Crystal  Space group  Method  Result
Cu2ZnTiS4  I-42m  DFT-r2SCAN  rms displacement along one axis at 298 K (Cu) 0.129 Å; rms displacement along one axis at 298 K (Zn) 0.117 Å; rms displacement along one axis at 298 K (Ti) 0.094 Å; rms displacement along one axis at 298 K (S) 0.103 Å
NdVO3  P-1  r2SCAN+U  rms displacement along one axis at 298 K (Nd) 0.068 Å; rms displacement along one axis at 298 K (V) 0.056 Å; rms displacement along one axis at 298 K (O) 0.076 Å
LiAlSi2O6  C2/c  DFT-r2SCAN  rms displacement along one axis at 298 K (Li) 0.133 Å; rms displacement along one axis at 298 K (Al) 0.062 Å; rms displacement along one axis at 298 K (Si) 0.059 Å; rms displacement along one axis at 298 K (O) 0.080 Å
Nb2Co2AlBi  I-42d  DFT-r2SCAN  rms displacement along one axis at 298 K (Nb) 0.061 Å; rms displacement along one axis at 298 K (Co) 0.062 Å; rms displacement along one axis at 298 K (Al) 0.070 Å; rms displacement along one axis at 298 K (Bi) 0.061 Å